Calculations on SiI2CH3 adsorbed on Si-terminated tetragonal MoSi2(112) with rev-vdW-DF2 yield a shortest bond from adsorbate Si to surface Si of 2.34 Å, a C-H bond length within the adsorbate of 1.10 Å, a C-Si bond length within the adsorbate of 1.87 Å and a longest Si-I bond length within the adsorbate of 2.50 Å.